[r2SCAN meta-GGA] amorphous In-Ga oxide (In:Ga = 2:1), O atom (neighbours Ga at 1.80 Å (which has 4 O), Ga at 1.82 Å (4 O), In at 2.20 Å (6 O); 2.54 Å from the defect) at an O vacancy (charge +2; the missing O was bonded to 1 In and 2 Ga; nearest metals Ga at 2.6 Å, In at 2.7 Å, In at 2.9 Å, Ga at 2.9 Å and Ga at 3.5 Å) (remark: not checked against measurements; a learned potential made the glass; includes a lasting rearrangement of the glass; without the cell's charged background, about 0.2 eV higher per unit of positive charge; with the core hole its sign may differ): initial-state O 1s binding-energy shift (relative to its element's mean in the defect-free film) = 0.23 eV, initial-state O 1s binding-energy shift (relative to the same atom without the defect) = -0.50 eV
[r2SCAN meta-GGA] In-Ga-Zn oxide (amorphous, 1:4:1 metal atomic ratio), O atom (bonded to 2 Ga and 1 Zn; 2.81 Å from the defect) at an O vacancy with one H 3.1 Å away (charge -1; as H on metal; the missing O was bonded to 3 Ga; the metals nearest to the vacant site are Ga at 1.6 Å, Ga at 2.3 Å, Ga at 2.6 Å, Ga at 3.0 Å and Zn at 3.2 Å) (remark: not checked against measurements; a learned potential made the glass; it may ionize in a larger cell; metals trap two of the electrons, and in HSE06 such forms are almost never as stable as charge +1; includes a lasting rearrangement of the glass; without the cell's charged background, about 0.2 eV higher per unit of positive charge; with the core hole its sign may differ): initial-state O 1s binding-energy shift (relative to its element's mean in the defect-free film) = 0.43 eV, initial-state O 1s binding-energy shift (relative to the same atom without the defect) = 0.18 eV
[r2SCAN meta-GGA] In-Ga-Zn oxide (amorphous, 3:2:1 metal atomic ratio), O atom (bonded to 3 In and 1 Zn; 3.10 Å from the defect) at interstitial H (charge -1; as H on metal; nearest metals In at 1.8 Å, Zn at 2.1 Å, Ga at 2.7 Å, Zn at 3.1 Å and Ga at 3.5 Å) (remark: not checked against measurements; a learned potential made the glass; usually not the lowest form at this charge; without the cell's charged background, about 0.2 eV higher per unit of positive charge; with the core hole its sign may differ): initial-state O 1s binding-energy shift (relative to its element's mean in the defect-free film) = -0.38 eV, initial-state O 1s binding-energy shift (relative to the same atom without the defect) = -0.18 eV
[r2SCAN meta-GGA] amorphous Ga2O3, O atom (bonded to 3 Ga; to 4 Ga without the defect; 2.30 Å from the defect) at an O vacancy holding one H (charge +1; as H on metal; the missing O was bonded to 3 Ga; nearest metals Ga at 1.9 Å, Ga at 2.1 Å, Ga at 2.1 Å, Ga at 3.0 Å and Ga at 3.2 Å) (remark: not checked against measurements; a learned potential made the glass; without the cell's charged background, about 0.2 eV higher per unit of positive charge; with the core hole its sign may differ): initial-state O 1s binding-energy shift (relative to its element's mean in the defect-free film) = -0.09 eV, initial-state O 1s binding-energy shift (relative to the same atom without the defect) = 0.27 eV
[r2SCAN meta-GGA] In-Ga-Zn oxide (amorphous, 2:3:1 metal atomic ratio), O atom (neighbours Ga at 1.83 Å (which has 4 O), In at 2.11 Å (6 O), In at 2.19 Å (6 O)), defect-free, melt-quenched sample 3 (remark: not checked against measurements; a learned potential made the glass): initial-state O 1s binding-energy shift (relative to its element's mean in the defect-free film) = -0.50 eV
[r2SCAN meta-GGA] amorphous In-Ga oxide (In:Ga = 3:1), O atom (bonded to 2 In and 1 Ga; 3.64 Å from the defect) at interstitial H (charge +1; as a hydroxyl; nearest metals In at 2.4 Å, In at 2.6 Å, Ga at 2.8 Å, In at 2.8 Å and In at 3.0 Å) (remark: not checked against measurements; a learned potential made the glass; includes a lasting rearrangement of the glass; without the cell's charged background, about 0.2 eV higher per unit of positive charge; with the core hole its sign may differ): initial-state O 1s binding-energy shift (relative to its element's mean in the defect-free film) = -0.11 eV, initial-state O 1s binding-energy shift (relative to the same atom without the defect) = -0.05 eV
[r2SCAN meta-GGA] amorphous In-Zn mixed oxide with a molar In-to-Zn ratio of 5:1, O atom (bonded to 4 In; 3.67 Å from the defect) at interstitial H (charge -1; as a hydroxyl; nearest metals In at 2.4 Å, In at 2.7 Å, In at 2.8 Å, In at 2.8 Å and Zn at 3.2 Å) (remark: not checked against measurements; a learned potential made the glass; it may ionize in a larger cell; metals trap two of the electrons, and in HSE06 such forms are almost never as stable as charge +1; includes a lasting rearrangement of the glass; without the cell's charged background, about 0.2 eV higher per unit of positive charge; with the core hole its sign may differ): initial-state O 1s binding-energy shift (relative to its element's mean in the defect-free film) = 0.27 eV, initial-state O 1s binding-energy shift (relative to the same atom without the defect) = 0.16 eV
[r2SCAN meta-GGA] amorphous Ga-Zn mixed oxide with a molar Ga-to-Zn ratio of 1:2, O atom (bonded to 1 Ga and 3 Zn; to 1 Ga and 2 Zn without the defect; 2.96 Å from the defect) at interstitial H (charge -1; as H on metal; nearest metals Zn at 1.6 Å, Zn at 1.7 Å, Zn at 2.9 Å, Zn at 3.1 Å and Ga at 3.2 Å) (remark: not checked against measurements; a learned potential made the glass; usually not the lowest form at this charge; without the cell's charged background, about 0.2 eV higher per unit of positive charge; with the core hole its sign may differ): initial-state O 1s binding-energy shift (relative to its element's mean in the defect-free film) = 0.19 eV, initial-state O 1s binding-energy shift (relative to the same atom without the defect) = -0.02 eV
[r2SCAN meta-GGA] In-Ga-Zn oxide (amorphous, 10:1:1 metal atomic ratio), O atom (bonded to 3 In and 1 Ga; to 2 In and 1 Ga without the defect; 3.26 Å from the defect) at interstitial H (charge -1; as a hydroxyl; nearest metals In at 2.7 Å, In at 2.8 Å, In at 2.8 Å, In at 3.0 Å and In at 3.0 Å) (remark: not checked against measurements; a learned potential made the glass; metals trap two of the electrons, and in HSE06 such forms are almost never as stable as charge +1; includes a lasting rearrangement of the glass; without the cell's charged background, about 0.2 eV higher per unit of positive charge; with the core hole its sign may differ): initial-state O 1s binding-energy shift (relative to its element's mean in the defect-free film) = -0.33 eV, initial-state O 1s binding-energy shift (relative to the same atom without the defect) = -0.35 eV
[r2SCAN meta-GGA] In-Ga-Zn oxide (amorphous, 2:1:2 metal atomic ratio), O atom (neighbours Ga at 1.80 Å (which has 4 O), Ga at 1.89 Å (3 O), Zn at 1.95 Å (5 O); 3.0 Å from the defect) at an O vacancy with one H 3.2 Å away (charge -1; as H on metal; the missing O was bonded to 1 In, 1 Ga and 2 Zn; the metals nearest to the vacant site are Ga at 1.5 Å, In at 1.9 Å, Zn at 2.2 Å, In at 3.0 Å and In at 3.6 Å) (remark: not checked against measurements; a learned potential made the glass; metals trap two of the electrons, and in HSE06 such forms are almost never as stable as charge +1; without the cell's charged background, about 0.2 eV higher per unit of positive charge; with the core hole its sign may differ): initial-state O 1s binding-energy shift (relative to its element's mean in the defect-free film) = -0.27 eV, initial-state O 1s binding-energy shift (relative to the same atom without the defect) = -0.34 eV
[r2SCAN meta-GGA] In-Ga-Zn oxide (amorphous, 1:1:4 metal atomic ratio), O atom (bonded to 1 In and 3 Zn; 3.77 Å from the defect) at an O vacancy (charge +2; the missing O was bonded to 2 In and 2 Zn; nearest metals Zn at 2.2 Å, Zn at 2.2 Å, Ga at 2.7 Å, In at 2.8 Å and In at 2.9 Å) (remark: not checked against measurements; a learned potential made the glass; without the cell's charged background, about 0.2 eV higher per unit of positive charge; with the core hole its sign may differ): initial-state O 1s binding-energy shift (relative to its element's mean in the defect-free film) = -0.12 eV, initial-state O 1s binding-energy shift (relative to the same atom without the defect) = 0.20 eV
[r2SCAN meta-GGA] In-Ga-Zn oxide (amorphous, 3:1:1 metal atomic ratio), O atom (bonded to 2 In and 1 Ga; 2.15 Å from the defect) at interstitial H (charge -1; as H on metal; nearest metals In at 1.8 Å, In at 1.9 Å, In at 3.1 Å, In at 3.3 Å and Ga at 3.4 Å) (remark: not checked against measurements; a learned potential made the glass; usually not the lowest form at this charge; without the cell's charged background, about 0.2 eV higher per unit of positive charge; with the core hole its sign may differ): initial-state O 1s binding-energy shift (relative to its element's mean in the defect-free film) = -0.13 eV, initial-state O 1s binding-energy shift (relative to the same atom without the defect) = -0.35 eV
[r2SCAN meta-GGA] In-Ga-Zn oxide (amorphous, 1:3:6 metal atomic ratio), O atom (bonded to 2 Ga and 1 Zn; 2.81 Å from the defect) at an O vacancy (charge +2; the missing O was bonded to 2 Ga and 2 Zn; nearest metals Zn at 2.1 Å, Ga at 2.5 Å, Zn at 2.5 Å, Ga at 3.3 Å and Ga at 3.3 Å) (remark: not checked against measurements; a learned potential made the glass; includes a lasting rearrangement of the glass; without the cell's charged background, about 0.2 eV higher per unit of positive charge; with the core hole its sign may differ): initial-state O 1s binding-energy shift (relative to its element's mean in the defect-free film) = 0.14 eV, initial-state O 1s binding-energy shift (relative to the same atom without the defect) = -0.30 eV
[r2SCAN meta-GGA] In-Ga-Zn oxide (amorphous, 1:3:2 metal atomic ratio), O atom (bonded to 1 In, 1 Ga and 1 Zn; 3.52 Å from the defect) at an O vacancy with one H 2.6 Å away (charge -1; as H on metal; the missing O was bonded to 1 Ga and 3 Zn; the metals nearest to the vacant site are Ga at 1.5 Å, Zn at 1.7 Å, Zn at 1.8 Å, Zn at 3.0 Å and Ga at 3.3 Å) (remark: not checked against measurements; a learned potential made the glass; metals trap two of the electrons, and in HSE06 such forms are almost never as stable as charge +1; without the cell's charged background, about 0.2 eV higher per unit of positive charge; with the core hole its sign may differ): initial-state O 1s binding-energy shift (relative to its element's mean in the defect-free film) = -0.31 eV, initial-state O 1s binding-energy shift (relative to the same atom without the defect) = -0.07 eV
[r2SCAN meta-GGA] InGaZnO4 (amorphous, low density, 4.75 g/cm³), O atom (bonded to 3 In; 3.33 Å from the defect) at an O vacancy holding one H (charge -1; as H on metal; the missing O was bonded to 2 In, 1 Ga and 1 Zn; nearest metals In at 1.7 Å, Ga at 2.0 Å, In at 2.4 Å, Zn at 2.7 Å and Zn at 3.4 Å) (remark: not checked against measurements; a learned potential made the glass; it may ionize in a larger cell; metals trap two of the electrons, and in HSE06 such forms are almost never as stable as charge +1; without the cell's charged background, about 0.2 eV higher per unit of positive charge; with the core hole its sign may differ): initial-state O 1s binding-energy shift (relative to its element's mean in the defect-free film) = -0.41 eV, initial-state O 1s binding-energy shift (relative to the same atom without the defect) = 0.00 eV
[r2SCAN meta-GGA] amorphous Ga-Zn oxide (Ga:Zn = 2:1), O atom (bonded to 2 Ga and 1 Zn; 3.68 Å from the defect) at an O vacancy (charge +2; the missing O was bonded to 2 Ga and 1 Zn; nearest metals Ga at 1.9 Å, Ga at 2.2 Å, Zn at 2.5 Å, Ga at 3.4 Å and Ga at 3.5 Å) (remark: not checked against measurements; a learned potential made the glass; without the cell's charged background, about 0.2 eV higher per unit of positive charge; with the core hole its sign may differ): initial-state O 1s binding-energy shift (relative to its element's mean in the defect-free film) = -0.63 eV, initial-state O 1s binding-energy shift (relative to the same atom without the defect) = -0.43 eV
[r2SCAN meta-GGA] amorphous In-Zn mixed oxide with a molar In-to-Zn ratio of 1:5, O vacancy holding two H (charge +2) (remark: not checked against measurements; a learned potential made the glass; without the cell's charged background, about 0.2 eV higher per unit of positive charge; with the core hole its sign may differ; some sites include a lasting rearrangement of the glass): initial-state O 1s binding-energy shift (averaged over the O other than a hydroxyl's within 4 Å of the defect, relative to the same atoms without it, mean over 6 sites) = 0.10 eV, initial-state O 1s binding-energy shift (averaged over the O other than a hydroxyl's within 4 Å of the defect, relative to the same atoms without it, lowest of 6 sites) = 0.04 eV, initial-state O 1s binding-energy shift (averaged over the O other than a hydroxyl's within 4 Å of the defect, relative to the same atoms without it, highest of 6 sites) = 0.17 eV
[r2SCAN meta-GGA] amorphous In-Ga mixed oxide with a molar In-to-Ga ratio of 1:1, O atom (bonded to 3 In and 1 Ga; 3.42 Å from the defect) at interstitial H (charge -1; as a hydroxyl; nearest metals In at 2.4 Å, Ga at 2.4 Å, Ga at 2.5 Å, Ga at 2.8 Å and Ga at 3.1 Å) (remark: not checked against measurements; a learned potential made the glass; it may ionize in a larger cell; metals trap two of the electrons, and in HSE06 such forms are almost never as stable as charge +1; without the cell's charged background, about 0.2 eV higher per unit of positive charge; with the core hole its sign may differ): initial-state O 1s binding-energy shift (relative to its element's mean in the defect-free film) = 0.09 eV, initial-state O 1s binding-energy shift (relative to the same atom without the defect) = 0.30 eV
[r2SCAN meta-GGA] amorphous In-Zn mixed oxide with a molar In-to-Zn ratio of 1:3, O atom (bonded to 4 Zn; 2.84 Å from the defect) at an O vacancy with one H 3.2 Å away (charge -1; as H on metal; the missing O was bonded to 4 Zn; the metals nearest to the vacant site are Zn at 1.5 Å, Zn at 1.6 Å, Zn at 2.0 Å, Zn at 2.7 Å and Zn at 3.2 Å) (remark: not checked against measurements; a learned potential made the glass; it may ionize in a larger cell; metals trap two of the electrons, and in HSE06 such forms are almost never as stable as charge +1; without the cell's charged background, about 0.2 eV higher per unit of positive charge; with the core hole its sign may differ): initial-state O 1s binding-energy shift (relative to its element's mean in the defect-free film) = -0.04 eV, initial-state O 1s binding-energy shift (relative to the same atom without the defect) = 0.14 eV
[r2SCAN meta-GGA] amorphous In-Zn mixed oxide with a molar In-to-Zn ratio of 1:2, O atom (bonded to 1 In and 3 Zn; 2.98 Å from the defect) at an O vacancy holding one H (charge +1; as H on metal; the missing O was bonded to 1 In and 3 Zn; nearest metals Zn at 1.9 Å, Zn at 1.9 Å, In at 2.4 Å, Zn at 2.8 Å and In at 3.0 Å) (remark: not checked against measurements; a learned potential made the glass; includes a lasting rearrangement of the glass; without the cell's charged background, about 0.2 eV higher per unit of positive charge; with the core hole its sign may differ): initial-state O 1s binding-energy shift (relative to its element's mean in the defect-free film) = -0.10 eV, initial-state O 1s binding-energy shift (relative to the same atom without the defect) = -0.02 eV
[r2SCAN meta-GGA] amorphous In-Zn mixed oxide with a molar In-to-Zn ratio of 2:1, O atom (bonded to 3 In and 1 Zn; 2.74 Å from the defect) at an O vacancy holding two H (charge 0; as two H on metals; the missing O was bonded to 3 In and 1 Zn; nearest metals In at 2.0 Å, In at 2.1 Å, In at 2.4 Å, Zn at 2.7 Å and In at 3.3 Å) (remark: not checked against measurements; a learned potential made the glass; with the core hole its sign may differ): initial-state O 1s binding-energy shift (relative to its element's mean in the defect-free film) = 0.31 eV, initial-state O 1s binding-energy shift (relative to the same atom without the defect) = 0.08 eV
[r2SCAN meta-GGA] In-Ga-Zn oxide (amorphous, 2:1:1 metal atomic ratio), O atom (bonded to 2 In and 1 Ga; 3.00 Å from the defect) at interstitial H (charge -1; as H on metal; nearest metals In at 1.8 Å, In at 2.7 Å, Zn at 2.8 Å, Zn at 2.9 Å and Zn at 3.5 Å) (remark: not checked against measurements; a learned potential made the glass; usually not the lowest form at this charge; without the cell's charged background, about 0.2 eV higher per unit of positive charge; with the core hole its sign may differ): initial-state O 1s binding-energy shift (relative to its element's mean in the defect-free film) = -0.06 eV, initial-state O 1s binding-energy shift (relative to the same atom without the defect) = -0.22 eV
[r2SCAN meta-GGA] amorphous Ga-Zn mixed oxide with a molar Ga-to-Zn ratio of 1:5, O atom (bonded to 1 Ga and 3 Zn; 3.49 Å from the defect) at an O vacancy holding one H (charge -1; as H on metal; the missing O was bonded to 4 Zn; nearest metals Zn at 1.6 Å, Zn at 1.7 Å, Zn at 1.7 Å, Zn at 2.2 Å and Zn at 3.5 Å) (remark: not checked against measurements; a learned potential made the glass; metals trap two of the electrons, and in HSE06 such forms are almost never as stable as charge +1; without the cell's charged background, about 0.2 eV higher per unit of positive charge; with the core hole its sign may differ): initial-state O 1s binding-energy shift (relative to its element's mean in the defect-free film) = 0.32 eV, initial-state O 1s binding-energy shift (relative to the same atom without the defect) = -0.15 eV
[r2SCAN meta-GGA] amorphous In-Ga mixed oxide with a molar In-to-Ga ratio of 1:5, O atom (bonded to 1 In and 2 Ga; 2.44 Å from the defect) at interstitial H (charge -1; as H on metal; nearest metals Ga at 1.7 Å, Ga at 1.8 Å, Ga at 2.7 Å, Ga at 3.2 Å and Ga at 3.2 Å) (remark: not checked against measurements; a learned potential made the glass; usually not the lowest form at this charge; without the cell's charged background, about 0.2 eV higher per unit of positive charge; with the core hole its sign may differ): initial-state O 1s binding-energy shift (relative to its element's mean in the defect-free film) = -0.21 eV, initial-state O 1s binding-energy shift (relative to the same atom without the defect) = -0.53 eV
[r2SCAN meta-GGA] amorphous In-Ga mixed oxide with a molar In-to-Ga ratio of 1:2, O atom (bonded to 3 Ga; 3.91 Å from the defect) at interstitial H (charge -1; as a hydroxyl; nearest metals Ga at 2.3 Å, Ga at 2.5 Å, In at 2.5 Å, Ga at 2.9 Å and In at 3.0 Å) (remark: not checked against measurements; a learned potential made the glass; metals trap two of the electrons, and in HSE06 such forms are almost never as stable as charge +1; includes a lasting rearrangement of the glass; without the cell's charged background, about 0.2 eV higher per unit of positive charge; with the core hole its sign may differ): initial-state O 1s binding-energy shift (relative to its element's mean in the defect-free film) = 0.07 eV, initial-state O 1s binding-energy shift (relative to the same atom without the defect) = -0.27 eV
[r2SCAN meta-GGA] amorphous Ga-Zn mixed oxide with a molar Ga-to-Zn ratio of 5:1, O atom (bonded to 3 Ga; 3.07 Å from the defect) at an O vacancy (charge 0; the missing O was bonded to 2 Ga and 1 Zn; nearest metals Ga at 1.6 Å, Ga at 1.7 Å, Zn at 2.6 Å, Ga at 3.0 Å and Ga at 3.3 Å) (remark: not checked against measurements; a learned potential made the glass; with the core hole its sign may differ): initial-state O 1s binding-energy shift (relative to its element's mean in the defect-free film) = -0.35 eV, initial-state O 1s binding-energy shift (relative to the same atom without the defect) = -0.26 eV
[r2SCAN meta-GGA] In-Ga-Zn oxide (amorphous, 1:2:1 metal atomic ratio), O atom (of a hydroxyl; neighbours Ga at 1.88 Å (which has 4 O), In at 2.21 Å (6 O); H at 1.000 Å; 1.0 Å from the defect) at interstitial H (charge +1; as a hydroxyl; nearest metals Ga at 2.3 Å, In at 2.6 Å, Ga at 2.8 Å, Ga at 2.8 Å and Ga at 2.9 Å) (remark: not checked against measurements; a learned potential made the glass; without the cell's charged background, about 0.2 eV higher per unit of positive charge; with the core hole its sign may differ): initial-state O 1s binding-energy shift (relative to its element's mean in the defect-free film) = 1.04 eV, initial-state O 1s binding-energy shift (relative to the same atom without the defect) = 1.47 eV
[r2SCAN meta-GGA] amorphous Ga-Zn oxide (Ga:Zn = 1:1), O atom (bonded to 3 Ga; 3.66 Å from the defect) at an O vacancy (charge 0; the missing O was bonded to 3 Ga; nearest metals Ga at 1.5 Å, Ga at 1.9 Å, Ga at 2.1 Å, Zn at 3.2 Å and Zn at 3.6 Å) (remark: not checked against measurements; a learned potential made the glass; includes a lasting rearrangement of the glass; with the core hole its sign may differ): initial-state O 1s binding-energy shift (relative to its element's mean in the defect-free film) = 0.28 eV, initial-state O 1s binding-energy shift (relative to the same atom without the defect) = -0.09 eV
[r2SCAN meta-GGA] In-Ga-Zn oxide (amorphous, 5:1:3 metal atomic ratio), O atom (bonded to 1 In and 3 Zn; 2.06 Å from the defect) at interstitial H (charge +1; as a hydroxyl; nearest metals Zn at 2.4 Å, Zn at 2.5 Å, Zn at 2.5 Å, In at 2.6 Å and In at 2.7 Å) (remark: not checked against measurements; a learned potential made the glass; the structure isn't a minimum in HSE06; includes a lasting rearrangement of the glass; without the cell's charged background, about 0.2 eV higher per unit of positive charge; with the core hole its sign may differ): initial-state O 1s binding-energy shift (relative to its element's mean in the defect-free film) = -0.15 eV, initial-state O 1s binding-energy shift (relative to the same atom without the defect) = -0.12 eV
[r2SCAN meta-GGA] In-Ga-Zn oxide (amorphous, 1:1:2 metal atomic ratio), O atom (bonded to 1 In, 1 Ga and 2 Zn; 3.28 Å from the defect) at an O vacancy with one H 2.1 Å away (charge -1; as H on metal; the missing O was bonded to 1 Ga and 3 Zn; the metals nearest to the vacant site are Ga at 1.5 Å, Zn at 1.7 Å, Zn at 1.8 Å, Zn at 2.0 Å and Zn at 3.3 Å) (remark: not checked against measurements; a learned potential made the glass; it may ionize in a larger cell; metals trap two of the electrons, and in HSE06 such forms are almost never as stable as charge +1; without the cell's charged background, about 0.2 eV higher per unit of positive charge; with the core hole its sign may differ): initial-state O 1s binding-energy shift (relative to its element's mean in the defect-free film) = 0.24 eV, initial-state O 1s binding-energy shift (relative to the same atom without the defect) = -0.24 eV
[r2SCAN meta-GGA] amorphous In-Zn mixed oxide with a molar In-to-Zn ratio of 1:1, O atom (bonded to 2 In and 2 Zn; 2.82 Å from the defect) at an O vacancy (charge 0; the missing O was bonded to 1 In and 3 Zn; nearest metals In at 1.5 Å, Zn at 1.9 Å, Zn at 2.2 Å, Zn at 2.9 Å and Zn at 3.3 Å) (remark: not checked against measurements; a learned potential made the glass; with the core hole its sign may differ): initial-state O 1s binding-energy shift (relative to its element's mean in the defect-free film) = -0.17 eV, initial-state O 1s binding-energy shift (relative to the same atom without the defect) = 0.09 eV
[r2SCAN meta-GGA] amorphous In-Ga-Zn oxide (In:Ga:Zn = 2:1:3), O atom (bonded to 4 Zn; 2.67 Å from the defect) at interstitial H (charge -1; as H on metal; nearest metals Zn at 1.7 Å, Zn at 1.8 Å, Zn at 1.9 Å, Ga at 3.5 Å and In at 3.5 Å) (remark: not checked against measurements; a learned potential made the glass; usually not the lowest form at this charge; includes a lasting rearrangement of the glass; without the cell's charged background, about 0.2 eV higher per unit of positive charge; with the core hole its sign may differ): initial-state O 1s binding-energy shift (relative to its element's mean in the defect-free film) = -0.14 eV, initial-state O 1s binding-energy shift (relative to the same atom without the defect) = 0.17 eV